Computed values

low quartz (SiO2), Nb-for-Si substitution (Nb_Si)
functional: DD-RSH-CAM
shortest Nb–O separation, defect charge -3: 1.89 Å
Nb off-site displacement, q = -3: 0.78 Å

ZnInGaO4 (R3m), Nb on In's site
functional: DFT (r2SCAN)
shortest Nb–O separation, defect charge +2: 1.98 Å
Nb off-site displacement, q = +2: 0.10 Å
shortest Nb–O separation, defect charge +1: 2.05 Å
Nb off-site displacement, q = +1: 0.05 Å